Calculated properties

Task: estimate the HSE06 hybrid DFT result for cubic IrSn₂ (Fm3̄m, #225).
Answer: electronic DOS in a window of about ±0.2 eV centered on the Fermi energy 0.363 states/eV per atom and average band velocity magnitude at EF 8.896 10⁵ m/s